First-principles data

## wurtzite GaN (space group No. 186), Re at the Ga position, charge +3, spin 1/2, about Cs symmetry, nucleus: Ga with 4 N at 1.91 to 2.09 Å, 3.29 Å from the atom with the most spin
PBEsol on HSE06 geometries results
remark: the isotropic part lacks core polarization
⁶⁹Ga isotropic hyperfine coupling: 2.80 MHz
b(⁶⁹Ga) (axial hf term, A∥ = a + 2b): 0.63 MHz